With r2SCAN+rVV10, we obtain for Y4GeTe2S [P2/m] a DOS(E_F) of 0.35 per eV per atom.

With DFT (r2SCAN), we obtain for Ho2Fe2Si2C [C2/m] a DOS(E_F) of 0.34 per eV per atom.

Calculations on Ba4Ag3Te [Pm] with DFT (r2SCAN) yield a DOS(E_F) of 0.66 per eV per atom.

With r2SCAN+rVV10, we obtain for Cu3ZrTe4 [P-43m] a DOS(E_F) of 0.74 per eV per atom.

Calculations on TaRuAu [I4mm] with DFT (r2SCAN) yield a DOS(E_F) of 0.089 per eV per atom.

Calculations on Gd2Co7-type Pr2Ni7 with DFT (r2SCAN) yield a DOS(E_F) of 0.75 per eV per atom.

Calculations on Ag6CdF12 [R-3] with DFT (r2SCAN) yield a DOS(E_F) of 0.37 per eV per atom.

With r2SCAN+rVV10, we obtain for ScTe5 [Cm] a DOS(E_F) of 0.24 per eV per atom.

Calculations on CoIr [Pmmn] with DFT (r2SCAN) yield a DOS(E_F) of 1.07 per eV per atom.

Calculations on Ca3Pd4Sb4 [Immm] with DFT (r2SCAN) yield a DOS(E_F) of 0.37 per eV per atom.

With DFT (r2SCAN), we obtain for Sr3Pd2Sn3 [C2/m] a DOS(E_F) of 0.51 per eV per atom.

With DFT (r2SCAN), we obtain for LaMgIrO6 [P312] a DOS(E_F) of 0.42 per eV per atom.

With DFT (r2SCAN), we obtain for ZnSn2 [Fm-3m] a DOS(E_F) of 0.31 per eV per atom.

Calculations on Ca2ScMn6Si6 [I4/mmm] with DFT (r2SCAN) yield a DOS(E_F) of 0.54 per eV per atom.

With DFT (r2SCAN), we obtain for MgAg4 [C2/m] a DOS(E_F) of 0.27 per eV per atom.

With DFT (r2SCAN), we obtain for Zr3Ni3PdAs4 [Pm] a DOS(E_F) of 0.16 per eV per atom.

With DFT (r2SCAN), we obtain for Hf3Pd2CuZn3 [P-62m] a DOS(E_F) of 0.69 per eV per atom.

Calculations on Cu2AlSe2S [Cc] with DFT (r2SCAN) yield a DOS(E_F) of 0.55 per eV per atom.

Calculations on LiScTl2 [P4/mmm] with DFT (r2SCAN) yield a DOS(E_F) of 0.45 per eV per atom.

With DFT (r2SCAN), we obtain for Sr2Pd4Sn3Sb [P-4m2] a DOS(E_F) of 0.45 per eV per atom.

Calculations on La3RhIrPtSn3 [P-6] with DFT (r2SCAN) yield a DOS(E_F) of 0.51 per eV per atom.

Calculations on ZnIn5S8 [F-43m] with DFT (r2SCAN) yield a DOS(E_F) of 0.20 per eV per atom.

With r2SCAN+rVV10, we obtain for Tl2MnNpTe4 [P2/m] a DOS(E_F) of 0.15 per eV per atom.

With DFT (r2SCAN), we obtain for ScPd8Ag2 [C2/m] a DOS(E_F) of 0.68 per eV per atom.

With DFT (r2SCAN), we obtain for YCo2Ga2 [P4/nmm] a DOS(E_F) of 0.69 per eV per atom.

With DFT (r2SCAN), we obtain for ScMgZnSn [Pmmm] a DOS(E_F) of 0.31 per eV per atom.

With DFT (r2SCAN), we obtain for Ti5AlSb3 [P63/mcm] a DOS(E_F) of 0.59 per eV per atom.

Calculations on LaRuB4 [Pbam] with DFT (r2SCAN) yield a DOS(E_F) of 0.12 per eV per atom.

Calculations on YIr4B4 [P42/n] with DFT (r2SCAN) yield a DOS(E_F) of 0.24 per eV per atom.

With DFT (r2SCAN), we obtain for La4Pd2Ag5 [P2/m] a DOS(E_F) of 0.67 per eV per atom.

With DFT (r2SCAN), we obtain for Y6CuSe5 [C2/m] a DOS(E_F) of 0.31 per eV per atom.

Calculations on SrPd2SnSi [P4/nmm] with DFT (r2SCAN) yield a DOS(E_F) of 0.47 per eV per atom.